Calculated properties

formula; symmetry; functional; electric field gradient V_zz at N [×10²¹ V/m²]; electric field gradient asymmetry η at the nitrogen nucleus; N quadrupolar coupling constant C_Q (absolute value) [MHz]; position of the highest-frequency peak in the nitrogen NQR spectrum [MHz]
YLaNBr3; C2/m, monoclinic; r²SCAN+rVV10; 1.55; 0.14; 0.764; 0.600